Crystal; Symmetry; Case; Theory; Remark; ε_s; experiment
AgLi2PS2Se2; Fmm2; -; DFT (PBEsol); -; 8.7; -
O6SrTa2; C2/m; +3.6% shear strain between [100] and [010]; DFT (PBEsol); -; 13.0; unstrained O6SrTa2 (phase not stated): static permittivity 110
ordered In0.375Ga0.625P; P3m1; -; DFT (PBEsol); doubtful; 13.0; -
Rb2AuCuSe2; C2/m; +2% uniaxial strain along [100]; DFT (r2SCAN); -; 7.4; -
InGaAl3P5; Imm2; +0.5% biaxial strain in the (001) plane; DFT (r2SCAN); -; 10.5; -
ordered Al0.6Ga0.2In0.2N; Imm2; -; DFT (r2SCAN); -; 117.3; -
ordered CdS0.6Te0.4; C2; -; DFT (r2SCAN); doubtful; 10.2; -
LuNbO4; C2/m; -; DFT (PBEsol); -; 38.5; LuNbO4 (C2/c): static permittivity 17.4 (ceramic, microwave frequency (GHz))
AuCsTe3; C2/c; -; DFT (r2SCAN); doubtful; 10.9; -
Y3Sc2In2N7; R-3m; -; DFT (PBEsol); doubtful; 56.4; -
ordered SrTe0.2S0.6Se0.2; Cm; -; DFT (r2SCAN); -; 11.2; -
ordered Zn0.5Cd0.5Se; Cm; at 1 GPa; DFT (PBEsol); doubtful; 10.8; -
MgO6Sb2; P-31m; -; r²SCAN+D3(BJ)-ATM; -; 9.5; -
CdPbSe2; C2/m; -; DFT (PBEsol); doubtful; 88.3; -
AlInMgO4; R3m; -; DFT (PBEsol); -; 8.9; -
Cl6LaLi2Na; R3; -; DFT (r2SCAN); -; 9.1; -